Within rev-vdW-DF2, SiBr4* on Si-terminated t-MoSi2(112) is found to have a maximum Br-Si bond length within the adsorbate of 2.23 angstrom.